AlCu₃O₆ (Pmma)
functional: r2SCAN
max. atomic moment: 0.54 μ_B
μ_0M_s: 0.14 T
spin polarization ratio at the Fermi energy (absolute value): 60 %
magnetic energy difference ΔE = E_other − EFM (lowest-energy other order): 7 meV per magnetic atom

Co₃O₅Te (P1̄)
functional: r²SCAN+U+rVV10
max. atomic moment: 2.57 μ_B
μ_0M_s: 0.00 T
magnetic energy difference ΔE = E_other − EFM (lowest-energy other order): -33 meV per magnetic atom

Be₄Mn₄Nb₃Sc (P4̄m2)
functional: r2SCAN
max. atomic moment: 2.49 μ_B
μ_0M_s: 0.00 T
spin polarization ratio at the Fermi energy (absolute value): 0.00 %
magnetic energy difference ΔE = E_other − EFM (lowest-energy other order): -205.4 meV per magnetic atom

NiGeRuO5 (I4/mmm)
functional: r²SCAN+U
max. atomic moment: 1.66 μ_B
μ_0M_s: 0.00 T
magnetic energy difference ΔE = E_other − EFM (lowest-energy other order): -9 meV per magnetic atom

Cu₂O₅Si (P1̄)
functional: r2SCAN
remark: the magnetic order is undecided
max. atomic moment: 0.57 μ_B
μ_0M_s: 0.00 T
spin polarization ratio at the Fermi energy (absolute value): 46 %
magnetic energy difference ΔE = E_other − EFM (lowest-energy other order): 0.0 meV per magnetic atom

NiWSiO6 (I41/amd)
functional: r²SCAN+U
max. atomic moment: 1.72 μ_B
μ_0M_s: 0.00 T
magnetic energy difference ΔE = E_other − EFM (lowest-energy other order): -2 meV per magnetic atom

B₂Fe₂Mg₃NiO₁₀ (Pbam)
functional: r²SCAN+U
remark: the magnetic order is undecided
max. atomic moment: 3.98 μ_B
μ_0M_s: 0.14 T
magnetic energy difference ΔE = E_other − EFM (lowest-energy other order): -5 meV per magnetic atom

Al₈CuFe₆Pd (P4/mmm)
functional: r2SCAN
max. atomic moment: 2.24 μ_B
μ_0M_s: 0.24 T
spin polarization ratio at the Fermi energy (absolute value): 46 %
magnetic energy difference ΔE = E_other − EFM (lowest-energy other order): -56 meV per magnetic atom

Ti4Cr2Sn2Ge3 (Ibam)
functional: r2SCAN
max. atomic moment: 2.76 μ_B
μ_0M_s: 0.00 T
spin polarization ratio at the Fermi energy (absolute value): 0.00 %
magnetic energy difference ΔE = E_other − EFM (lowest-energy other order): -146 meV per magnetic atom

NiO₃SrZn (P2₁/m)
functional: r²SCAN+U
max. atomic moment: 1.67 μ_B
μ_0M_s: 0.00 T
magnetic energy difference ΔE = E_other − EFM (lowest-energy other order): -87 meV per magnetic atom

FeInIrS₅ (P2/m)
functional: HSE06+D3
max. atomic moment: 3.67 μ_B
μ_0M_s: 0.00 T
magnetic energy difference ΔE = E_other − EFM (lowest-energy other order): -139 meV per magnetic atom

Mo₄O₁₁ (Pc)
functional: r²SCAN+U
remark: the magnetic order is undecided
max. atomic moment: 0.94 μ_B
magnetic energy difference ΔE = E_other − EFM (lowest-energy other order): -0.3 meV per magnetic atom

Fe₁₀NiO₁₆ (C222₁)
functional: r²SCAN+U
max. atomic moment: 3.95 μ_B
μ_0M_s: 0.48 T
magnetic energy difference ΔE = E_other − EFM (lowest-energy other order): -255 meV per magnetic atom

Mn₂Sc₂Se₅ (P1̄)
functional: r²SCAN+rVV10
max. atomic moment: 4.37 μ_B
μ_0M_s: 0.00 T
magnetic energy difference ΔE = E_other − EFM (lowest-energy other order): -15 meV per magnetic atom

MnSiTi (Pnma)
functional: r2SCAN
max. atomic moment: 2.92 μ_B
spin polarization ratio at the Fermi energy (absolute value): 0.00 %

Ag₂Cu₂O₅Se (P1̄)
functional: r²SCAN+rVV10
max. atomic moment: 0.56 μ_B
μ_0M_s: 0.00 T

CrTeI (I41md)
functional: r²SCAN+rVV10
max. atomic moment: 3.21 μ_B
μ_0M_s: 0.40 T
magnetic energy difference ΔE = E_other − EFM (lowest-energy other order): 17 meV per magnetic atom

BiCoMn₂O₆ (P4₂/n)
functional: r²SCAN+U+rVV10
remark: the magnetic order is undecided
max. atomic moment: 3.28 μ_B
μ_0M_s: 0.44 T
spin polarization ratio at the Fermi energy (absolute value): 98 %
magnetic energy difference ΔE = E_other − EFM (lowest-energy other order): -13 meV per magnetic atom

Bi₅Ru₃ (R3̄m)
functional: r²SCAN+rVV10
remark: the magnetic order is undecided
max. atomic moment: 0.60 μ_B
μ_0M_s: 0.00 T
spin polarization ratio at the Fermi energy (absolute value): 0.00 %
magnetic energy difference ΔE = E_other − EFM (lowest-energy other order): -1 meV per magnetic atom

CaMnTiN3 (P4/nmm)
functional: r2SCAN
max. atomic moment: 3.16 μ_B
μ_0M_s: 0.00 T
magnetic energy difference ΔE = E_other − EFM (lowest-energy other order): -52 meV per magnetic atom

HfTa2CoB3 (Cmcm)
functional: r2SCAN
max. atomic moment: 1.03 μ_B
μ_0M_s: 0.00 T
spin polarization ratio at the Fermi energy (absolute value): 0.00 %
magnetic energy difference ΔE = E_other − EFM (lowest-energy other order): -6 meV per magnetic atom

MnZn2Ga2P4 (P3m1)
functional: r²SCAN+rVV10
max. atomic moment: 3.75 μ_B
μ_0M_s: 0.00 T
magnetic energy difference ΔE = E_other − EFM (lowest-energy other order): -264 meV per magnetic atom

InMoV₂ (Fm3̄m)
functional: r2SCAN
max. atomic moment: 1.66 μ_B
μ_0M_s: 0.00 T
spin polarization ratio at the Fermi energy (absolute value): 0.00 %

ThHf2Fe9 (R-3m)
functional: r2SCAN
max. atomic moment: 2.62 μ_B
μ_0M_s: 1.21 T
spin polarization ratio at the Fermi energy (absolute value): 27 %
magnetic energy difference ΔE = E_other − EFM (lowest-energy other order): 97 meV per magnetic atom